1. GaSb in I-4m2, (100) surface, 13.6 Å film: DFT-r2SCAN workfunction 4.3 eV; vs measured: GaSb (F-43m): work function 4 eV (single crystal, (100) face, p-type)